Calculated properties

r2SCAN predicts that a Ga atom (bonded to 4 O; 3.64 Å from the defect) at an O vacancy (charge 0; the missing O was bonded to 1 In and 3 Ga; nearest metals Ga at 1.8 Å, Ga at 2.3 Å, Ga at 2.3 Å, In at 2.4 Å and Ga at 3.6 Å) in amorphous InGaZnO4 (remark: not checked against measurements; a learned potential made the glass; it may ionize in a larger cell; with the core hole its sign may differ) has a Ga 1s binding energy shift without final-state effects, relative to the Ga average in the defect-free film of 0.12 eV and a defect-induced initial-state shift in the Ga 1s binding energy of the same atom of -0.05 eV.